Simulation summary

When AlIrO₄ (space group Cmmm, orthorhombic) is calculated with r2SCAN, the density of states within about 0.2 eV of the Fermi level is 0.390 states/eV per atom, the Drude plasma energy (mean over directions) is 2.177 eV and the resistivity times mean free path, ρλ (mean over directions) is 25.22 10⁻¹⁶ Ω m². When CoNiTa₄ (space group I422, tetragonal) (uniaxial [001] strain of +0.5%) is calculated with BEEF-vdW, the density of states within about 0.2 eV of the Fermi level is 0.964 states/eV per atom, the energy relative to the unstrained cell is 0.361 meV/atom and the uniaxial stress, positive in tension is 1.526 GPa. We ran PBEsol on NiCu2 (space group I4/mmm) (-2.4% uniaxial strain along [110]) and found that its density of states within about 0.2 eV of the Fermi level is 0.660 states/eV per atom, its mean Fermi velocity is 4.508 10⁵ m/s, its energy relative to the unstrained cell is 1.787 meV/atom and its uniaxial stress, positive in tension is -2.199 GPa. When Sc2CrMn2Fe (space group C2/m) is calculated with vdW-DF-cx (remark: doubtful), the density of states within about 0.2 eV of the Fermi level is 0.995 states/eV per atom, the spin polarisation near the Fermi level is -38.59 % and the largest spin moment on one atom is 2.401 μB. We ran LDA (VWN) on Ca2PdSi (space group Amm2) and found that its density of states within about 0.2 eV of the Fermi level is 0.612 states/eV per atom and its mean Fermi velocity is 3.966 10⁵ m/s. We ran r2SCAN on Al₂CuTa₃ (space group Pm, monoclinic) and found that its density of states within about 0.2 eV of the Fermi level is 0.539 states/eV per atom, its Drude plasma energy (mean over directions) is 3.379 eV and its resistivity times mean free path, ρλ (mean over directions) is 17.00 10⁻¹⁶ Ω m². We ran MS1 on Mg₄LaGe₃ (space group P4/mmm, tetragonal) (constrained to the SrMg₄Ge₃ lattice) and found that its density of states within about 0.2 eV of the Fermi level is 0.311 states/eV per atom. We ran r2SCAN on ZnRu₂Ce₂ (space group Immm, orthorhombic) and found that its density of states within about 0.2 eV of the Fermi level is 1.195 states/eV per atom. We ran SOGGA on YLaSi2 (space group Pmc21) and found that its density of states within about 0.2 eV of the Fermi level is 0.660 states/eV per atom. We ran OFR2 on GaNb₅ (space group Cmmm, orthorhombic) and found that its density of states within about 0.2 eV of the Fermi level is 0.864 states/eV per atom. When Ni₄CuRh₃ (space group P4/mmm, tetragonal) is calculated with PBEsol, the density of states within about 0.2 eV of the Fermi level is 1.637 states/eV per atom, the spin polarisation near the Fermi level is -4.09 %, the shear modulus (Hill average) is 106.2 GPa, the Young's modulus (Hill average) is 277.7 GPa, the elastic constant C11 is 390.8 GPa and the elastic constant C12 is 143.5 GPa. We ran HSE06 on Ru₂W₃Ta (space group Cmmm, orthorhombic) and found that its density of states within about 0.2 eV of the Fermi level is 0.703 states/eV per atom.